Computed values

Calculations on aluminum diffusing by the vacancy mechanism in TaC (Fm-3m) (C sublattice, paired with V_C, rich limits at the elemental references or the onset of spontaneous vacancy formation, other compounds not considered) with optB86b-vdW on r2SCAN geometries (remark: the same calculation in r2SCAN missed its lab check; diffusion in real samples may be far faster) yield an Ea for diffusion, equilibrium cv, Ta-rich of 2.18 eV and an Ea for diffusion, equilibrium cv, C-rich of 2.78 eV.
With PBEsol, we obtain for the W adatom on bcc W(321) (ideal cut) (remark: not checked against measurements) a formation energy E_f, bulk reference of 0.80 eV.